## Si(001)-2×1 with adsorbed H on all spectator sites, band of the antisymmetric Si-H stretch of SiH3 bonded to Ge (2 modes per cell) at the reacting site after the step SiH4(g) → SiH3* + H* (at the two atoms of one dimer (bare Ge and bare Ge)), supercell cross-section 2.4 nm²
rev-vdW-DF2 results
remark: the product may have lower forms
harmonic wavenumber (intensity-weighted mean): 2149 cm-1

## α-cristobalite SiO2(101) surface with 2.4 trimethylsiloxy and 2.4 OH groups per nm², band of the antisymmetric Si-O stretch of O bonded to two Si (the higher in wavenumber of 2 such; one mode per cell), supercell cross-section 1.6 nm²
rev-vdW-DF2 results
remark: such values missed their lab check in r2SCAN+rVV10; one of several forms of this termination
harmonic wavenumber: 1089 cm-1